Calculated properties

DFT-HSE06 run on Ba2CdAs2 [Ibam], lattice parameters set to Ba2MgAs2 values finished: average nearest-neighbour interatomic distance = 2.977 angstrom, average distance from the Cd site to its 4 nearest neighbors = 2.746 angstrom
r2SCAN+D3(BJ) run on Ta2PdS6 [C2/m], +3% biaxial strain in the (100) plane, other dimensions held finished: average nearest-neighbour interatomic distance = 2.419 angstrom, shortest center-to-vertex distance in the S coordination polyhedron = 2.342 angstrom, longest S bond length in the first coordination shell = 2.624 angstrom
DFT-r2SCAN run on Tl2MnF4 [I4/mmm], lattice parameters set to Cs2MnF4 values finished: average nearest-neighbour interatomic distance = 2.367 angstrom, average distance from the Tl site to its 9 nearest neighbors = 3.048 angstrom
DFT-r2SCAN run on Ca2RuCoSn4 [Amm2], +1.5% equibiaxial strain in (001), other strain components zero finished: average nearest-neighbour interatomic distance = 2.773 angstrom, shortest center-to-vertex distance in the Ru coordination polyhedron = 2.746 angstrom, longest Ru bond length in the first coordination shell = 3.276 angstrom
DFT-r2SCAN run on CdBi2O6 [C2], lattice parameters set to ZnBi2O6 values finished: average nearest-neighbour interatomic distance = 2.064 angstrom, average distance from the Cd site to its 4 nearest neighbors = 2.156 angstrom
DFT-r2SCAN run on Ni2CoAgIn2 [Amm2], lattice parameters set to Ni2AuAgIn2 values finished: average nearest-neighbour interatomic distance = 2.580 angstrom, average distance from the Co site to its 10 nearest neighbors = 2.836 angstrom
DFT-r2SCAN run on MnFeIr2Co2Pb2 [P-4m2], lattice parameters set to MnFeIr2Co2Ga2 values finished: average nearest-neighbour interatomic distance = 2.549 angstrom, average distance from the Pb site to its 8 nearest neighbors = 2.556 angstrom
r2SCAN+D3(BJ) run on SbTeSe4 [C2/c], +1.5% equibiaxial strain in (001), other strain components zero finished: average nearest-neighbour interatomic distance = 2.801 angstrom, shortest center-to-vertex distance in the Te coordination polyhedron = 2.802 angstrom, longest Te bond length in the first coordination shell = 2.836 angstrom